crystal  symmetry  system  method  remark  isotropic hyperfine coupling constant of ¹⁷⁷Hf [MHz]  ¹⁷⁷Hf dipolar HFC A_dip (A∥ = A_iso + 2A_dip) [MHz]
polar orthorhombic HfO2  Pca2_1, No. 29  Ta_Hf–La_Hf center, charge -1, spin 1/2, about C1 symmetry, nucleus: Hf with 7 O at 2.04 to 2.24 Å, 3.51 Å from the atom with the most spin  HSE06  hardly checked against measurements for such a metal; the electron may be partly the host's own; the isotropic part lacks core polarization  18.8  0.72